Simulation summary

formula; symmetry; system; functional; magnetic moment per atom [μB per atom]
Nb₂TiVSe₈; #12; -; GGA-PBEsol; 0.18
PrAlO₂S; #123; using the PrTiO₂S cell parameters; GGA-PBE; 0.40